Computed values

| Crystal | Space group | Case | Method | Calculated direct band gap [eV] | experimental value |
|---|---|---|---|---|---|
| ZrGeO4 | I41/a | -0.8% biaxial strain in the (100) plane | DD-RSH-CAM | 7.436 | - |
| α-quartz germanium dioxide | P3₁21 | - | QSGW | 7.939 | band gap 6.6 eV (hexagonal, quartz type) |
| NaBiHf2O6 | Imm2 | +1% uniaxial strain along [001] | GW (G₀W₀@r2SCAN) | 4.810 | - |
| RbIrS2 | R-3m | - | LC-ωPBE | 7.847 | - |
| ScIn₂N₃ | Imm2 | - | SCAN0 | 3.002 | - |
| lithium hexafluorotitanate | P3̄1m | - | WC | 4.847 | - |
| B₃As₂Sb | P3m1 | (101̄0) in-plane biaxial strain of -2.25%, no out-of-plane cell relaxation | WC | 1.642 | - |
| CdZn3Se3Te | R3m | - | HSE06 hybrid DFT | 1.749 | - |
| selenium disulfide | P1 | - | HSE06+D3 | 3.266 | - |
| BaPbF6 | R-3m | on the lattice of BaMoF6 | HSE06 hybrid DFT | 5.560 | - |
| GaAlB₂P₄ | Amm2 | -1% biaxial strain parallel to (001) | GGA-PBEsol | 0.603 | - |
| SrCa2PbTeSe3 | Pm | - | HSE06 hybrid DFT | 2.892 | - |
| cesium hexachloroantimonate | R3̄ | - | HISS | 4.304 | - |
| MgIn₂GeO₆ | R3̄ | - | TASK | 3.694 | - |
| MgZnSe₂ | R3m | -3% biaxial strain parallel to (0001) | HSE06 hybrid DFT | 2.808 | - |
| sulfur dioxide | P2₁ | at 3 GPa | DD-r2SCANH | 6.540 | - |